Cs2Sb2SeTe3 (P1, No. 1)
functional: HSE06
calculated E_g^dir: 2.046 eV

As2Sc3Zr (P-4m2, No. 115)
functional: MS0
E_form: -0.98 eV per atom

BaInLaZn3 (P3m1, No. 156)
functional: PBEsol+SOC
DOS within ~0.2 eV of E_F: 0.792 states/eV per atom

Cl2Cs (I4/mmm, No. 139), -0.5% uniaxial deformation along [100]
functional: PBEsol
ε_s: 9.2

F2Lu2OSe (R-3m, No. 166)
functional: r²SCAN
lowest optical phonon frequency at Γ (imaginary shown as negative): 53.80 1/cm

AgAlCsF6 (C2, No. 5)
functional: SevenNet-0 (machine-learned potential)
remark: doubtful
E_form: -2.59 eV per atom

As5GaIn4 (I-4, No. 82)
functional: PBEsol
VRH shear modulus G: 28.95 GPa
Young's modulus (Voigt–Reuss–Hill average): 74.46 GPa
elastic stiffness constant C11: 90.22 GPa
elastic stiffness constant C12: 38.23 GPa
elastic stiffness constant C13: 45.20 GPa
elastic stiffness constant C33: 83.76 GPa

RbCa3ZnPAs2 (Pmm2)
functional: r²SCAN
volumetric mass density: 3.022 g cm⁻³
mean NN distance: 2.891 Å
a: 4.473 Å
unit-cell edge length b: 5.097 Å
unit cell dimension c: 10.89 Å
average Ca-site bond length (4 nearest neighbors): 2.882 Å

YInN2 (I41/amd)
functional: r²SCAN
V/N: 13.7 Å³/atom

TaTiW2 (Fm-3m, No. 225)
functional: HISS
V/N: 16.2 Å³/atom

Ta3Sn (Pm-3n), -3.6% biaxial strain in the (001) plane, other dimensions held
functional: HSE06
calculated bandgap energy: 0.00 eV
observed: unstrained Ta3Sn (A15, Pm-3n): band gap 0 eV (a metal, no gap)

CuNaS (P63/mmc, No. 194)
functional: LDA
bulk modulus: 58 GPa

Cd4Mg2SSe4Te (C2/m, No. 12), (001) in-plane biaxial strain of -2.25%, no out-of-plane cell relaxation
functional: LC-ωPBE
remark: doubtful
calculated bandgap energy: 4.76 eV

Al3TaW2 (Cmmm, No. 65)
functional: r²SCAN
DOS within ~0.2 eV of E_F: 0.470 states/eV per atom

Al3As3GaSb (R3m, No. 160)
functional: GFN1-xTB (tight binding)
V/N: 23.3 Å³/atom

IrLiTe2 (P-3m1, No. 164)
functional: MS2
calculated bandgap energy: 0.19 eV

Al6HfOs3Ti2 (Imm2, No. 44)
functional: r²SCAN
V/N: 14.8 Å³/atom

Mo2N3V (R32, No. 155)
functional: r²SCAN
ab-plane electron-phonon resistivity at 300 K: 17.40 uOhm cm
phonon-limited electrical resistivity ρ_c at 300 K: 12.88 uOhm cm
electron-phonon coupling strength λ: 0.636
electronic MFP λ_e (T = 300 K): 4.829 nm

AsS2Sb2 (C2/m, No. 12)
functional: HSE12s+SOC
calculated E_g^dir: 0.702 eV

In3P2As (C2/m)
functional: HSE12
calculated E_g^dir: 1.456 eV

Al2Co3Nb (P4/mmm, No. 123)
functional: HSE06
V/N: 12.0 Å³/atom

Au2SbAsS4 (P1), -3% biaxial strain in the (010) plane
functional: PBEsol
lowest optical phonon frequency at Γ (imaginary shown as negative): 40.23 1/cm

AlBaCuSi2 (I-4m2, No. 119)
functional: SevenNet-l3i5 (machine-learned potential)
remark: without LO-TO splitting
ω_max(Γ): 303 1/cm

GaInO8W2 (Imm2, No. 44)
functional: r²SCAN
lowest optical phonon frequency at Γ (imaginary shown as negative): 88.85 1/cm